DFT results

Calculations on PbSb2O6-type SrSb2O6 (P-31m) (at 300 K) with DFT-r2SCAN yield a phonon frequency below which 50% of the heat is carried of 77 cm⁻¹ and a phonon frequency below which 90% of the heat is carried of 273 cm⁻¹. With HSE06 with spin–orbit coupling, we obtain for electrons in SnSO4 (P-1) a thermopower at 600 K for a doping level of 1e+18 cm⁻³ of -618 uV/K, a thermopower at 600 K for a doping level of 1e+19 cm⁻³ of -421 uV/K, a thermopower at 600 K for a doping level of 1e+20 cm⁻³ of -232 uV/K and a thermopower at 600 K for a doping level of 1e+21 cm⁻³ of -98 uV/K.